Calculated properties

Task: estimate the LDA result for a neutral Ca vacancy defect (next to 3 Ca, 1 La and 12 Zn) in Ca3LaZn8 (P3, no. 143) (cell size N_atoms = 36).
Answer: electronic density of states near the Fermi level (within about 0.4 eV) 0.513 states/eV per atom

Q: What does rev-vdW-DF2 give for a 2D form of SSe5Sn2Ta (Cm, no. 8) (1-layer)?
A: The electronic density of states near the Fermi level (within about 0.2 eV) is 0.182 states/eV per atom.

Q: What does LAK give for fcc Pd?
A: The electronic density of states near the Fermi level (within about 0.4 eV) is 1.759 states/eV per atom.

Q: What does GGA-PBEsol give for ordered In2BiSe0.5S0.5 (F222, no. 22)?
A: The electronic density of states near the Fermi level (within about 0.4 eV) is 0.319 states/eV per atom and the mixing energy relative to In2BiSe and In2BiS in the I41/amd structure is 1.720 meV per atom.

Task: estimate the r²SCAN result for Ba4Cu3O6Se (Im-3m, no. 229).
Answer: electronic density of states near the Fermi level (within about 0.4 eV) 0.158 states/eV per atom

Q: What does r²SCAN give for a (11-20)-oriented Ir3Pt surface (R-3m, no. 166) (8.2-Å-thick slab)?
A: The average distance from each atom to its closest neighbor is 2.613 Å, the slab thickness between the outermost nuclei is 6.814 Å and the shortest interatomic distance is 2.571 Å.

Q: What does GGA-PBEsol give for a Mn dopant on a Co site (next to 4 Co and 8 Ni) in Co3Ni4W (I4/mmm, no. 139) (on 1 of 12 sublattice sites)?
A: The electronic density of states near the Fermi level (within about 0.4 eV) is 1.107 states/eV per atom, the spin polarization around the Fermi energy is -27.74 %, the total spin magnetic moment of the cell is 18.65 Bohr magnetons and the largest on-site spin moment is 2.994 Bohr magnetons.

Task: estimate the optB88-vdW result for InRu4Zn23 (Cmmm, no. 65).
Answer: electronic density of states near the Fermi level (within about 0.4 eV) 0.370 states/eV per atom

Task: estimate the GGA-PBEsol result for a Ta dopant on a Ti site in C5Mo2Si2Ti (R3m, no. 160) (on 1 of 4 sublattice sites).
Answer: ΔE_sub 0.40 eV

Task: estimate the GGA-PBEsol result for Ag substituting for Pd in Mg5PdZn2 (Fmmm) (1 in 4) (remark: doubtful).
Answer: electronic density of states near the Fermi level (within about 0.4 eV) 0.311 states/eV per atom

Task: estimate the LDA result for a neutral Hg antisite on the Zn site in ordered Cd0.5Hg0.25Zn0.25S (Pmm2, no. 25) (32-site supercell, all Δμ = 0 relative to the elemental phases) (remark: doubtful: it includes the strain energy of another functional's geometry).
Answer: defect formation enthalpy ΔHf 1.07 eV

Task: estimate the HSE result for a (10-10)-oriented IrPTi surface (P-62m, no. 189) (16.1-Å-thick slab).
Answer: calculated bandgap energy 0.00 eV

Q: What does r2SCAN+rVV10 give for a neutral Li interstitial in PtS2Se2Ti (Pm, no. 6) (24-site supercell, all Δμ = 0 relative to the elemental phases)?
A: The defect formation enthalpy ΔHf is -1.56 eV.

Task: estimate the PBEsol+D3(BJ) result for AuBaO2 (C2/m, no. 12).
Answer: calculated bandgap energy 1.14 eV

Task: estimate the HSE result for a Sn dopant on a Ge site in GeH3K (P2_1/m, no. 11) (on 1 of 6 sublattice sites).
Answer: ΔE_sub 0.36 eV

Task: estimate the r²SCAN result for a (10-10)-oriented IrLa3Ni2Sn3 surface (P-62m, no. 189) (12.8-Å-thick slab).
Answer: work function 2.63 eV